Q: What does r²SCAN+rVV10 give for an N atom (in C5H15N2O3Sn; bonded to 2 C and Sn; accepting an H bond from O; one of 2 alike) of the adsorbed product of the step O-SnMe(NMe2)2* + O3 → O-Sn(NMe2)2(OOOMe)* (earlier: SnMe(NMe2)3 binds at O-H and loses NMe2 as HNMe2) on α-cristobalite SiO2(101) surface with 4.9 single silanol groups per nm² (adsorbed at an areal density of 0.61/nm²) (remark: the product may have lower forms)?
A: The length of the N–C bond is 1.47 Å, the length of the N–Sn bond is 2.06 Å, the length of the hydrogen bond accepted from oxygen, measured between H and the acceptor is 1.64 Å and the vertical offset Δz from the highest non-H atom of the pre-adsorption surface is 1.9 Å.

Q: What does RPBE//r²SCAN+rVV10 give for the reaction PH3(g) → PH2* + H* (dissociative adsorption; PH2 goes to the Ga atom and H to the N atom) at two bonded surface atoms (bare Ga and bare N) on clean GaN(10-10) surface (surface supercell of 1.32 nm²) (remark: not checked against measurements)?
A: The adsorption energy of the reactant before it reacts (negative values mean binding) is -0.42 eV and the energy change on going from the separated reactants to the product is -1.76 eV.

Q: What does LC-ωPBE-D3(BJ)/SMD//B3LYP-D4 give for the HF2⁻-induced splitting of the Sc–O bond in a water-solvated scandium silicate cluster (Sc(OH)2(H2O)-OSi(OH)3) (microsolvated by 3 extra waters, 1 mol/L etchant, metal binds the entering ligand first) (remark: this method missed its lab check; the metal has fewer neighbors than in many solids, so may react far more easily than its film; the metal may hold too few waters; ωB97M-V's barriers on metals are below measured ones; forms with a further bridge, which can be much lower, were left out)?
A: The ΔG‡(25 °C, largest rise from reactants or any earlier minimum) is 44.2 kJ/mol and the log10 of the per-bond transition state theory rate in s⁻¹ at 25 °C in 1 M etchant is 5.1.

Q: What does optB88-vdW//rev-vdW-DF2 give for atomic H adsorbed on Co/Si-terminated CoSi(100) precovered with 1.3 iPr-amd per nm² (1.56 nm² cell, iPr-amd: N,N'-diisopropylacetamidinate) (remark: the same calculation in rev-vdW-DF2 missed its lab check on clean surfaces; the clean surface's cell may differ in width)?
A: The change in adsorption energy relative to the clean surface (positive = weaker binding) is -0.02 eV.

Task: estimate the r²SCAN+rVV10 result for a single Mg adatom on Cu(110) (remark: this method missed its lab check on barriers).
Answer: lowest hopping diffusion barrier 0.126 eV and activation energy for adatom hopping in the second easiest direction 0.863 eV

Task: estimate the LAK on r²SCAN geometries result for an In atom (neighbours O at 2.08, 2.10 and 2.11 Å; H at 1.77 and 2.19 Å; nearest metal Ga at 3.19 Å; 1.77 Å from the defect) at an O vacancy holding two H (charge 0; as two H on metals; the missing O was bonded to 1 In and 2 Ga; nearest metals In at 1.9 Å, Ga at 2.0 Å, Ga at 2.5 Å, Ga at 3.2 Å and Ga at 3.6 Å) in amorphous multicomponent oxide with In, Ga and Zn cations in a mole ratio of 2:3:1 (remark: such values missed their lab check, which had only other elements; a learned potential made the glass; includes a lasting rearrangement of the glass).
Answer: C_Q (e²qQ/h) of ¹¹⁵In -256 MHz and EFG tensor asymmetry 0.32

Task: estimate the RPBE//r²SCAN+rVV10 result for the clean Pd(111) surface after uptake of 1.3 F atoms/nm² (cell area 0.79 nm²) (remark: its electronic state is in doubt; r2SCAN+rVV10 missed its lab check on level shifts; r2SCAN+rVV10's magnetism here may be an artefact).
Answer: vacuum level relative to the Fermi level 5.32 eV and shift in work function (ΔΦ) caused by the surface modification 0.30 eV

Task: estimate the r²SCAN with a full core hole result for an O atom (neighbours Ga at 1.77 Å (which has 3 O), Zn at 1.96 Å (4 O), In at 2.19 Å (5 O); 3.48 Å from the defect) at an O vacancy (charge +2; the missing O was bonded to 1 Ga and 2 Zn; nearest metals Zn at 2.2 Å, Ga at 2.7 Å, Zn at 2.8 Å, Zn at 3.0 Å and Ga at 3.5 Å) in amorphous InGaZnO4 (cooled at 3 K/ps) (1 eV broadening, energy scale calibrated to ZnO's measured peak) (remark: such values missed their lab check; a learned potential made the glass; includes a lasting rearrangement of the glass).
Answer: O K-edge absorption threshold (taken at a cross-section of 0.25 Mb) 531.58 eV, absorption-weighted mean photon energy ⟨E⟩ at the O K edge from 528 to 548 eV 538.57 eV, location of the 1st of 5 maxima in the O K-edge absorption cross-section 533.0 eV, energy of the 2nd of 5 maxima in the oxygen K-edge X-ray absorption spectrum 535.1 eV, oxygen K-edge NEXAFS peak position (3rd peak out of 5) 537.3 eV and X-ray absorption peak energy E_p (O K edge, 4th of 5 peaks) 538.8 eV